First-principles data

Compound	Space group	Method	Computed bandgap energy [eV]	observed
A15 Nb3Pt	Pm-3n	rSCAN	0.00	band gap = 0 eV (A15, a metal, no gap)